Simulation summary

Crystal	System	Method	Result
an intermediate of the gas-phase ligand exchange MgCp2 + Al(CH3)3 → Mg(CH3)Cp + Al(CH3)2Cp	singlet, with both the old and the new bonds	ωB97X-D3(BJ)	distance between the Al and C atoms that become bonded in the reaction 2.13 Å; Al-C Mayer bond order (bond formed by the reaction) 0.86
gas-phase ligand scrambling Al(C2H5)2(CH3) + Al(CH3)3 → 2 Al(C2H5)(CH3)2	-	ωB97X-D3(BJ)	length of the newly formed Al–C bond in the product 1.96 Å; q(Al) (Hirshfeld, product) 0.58 e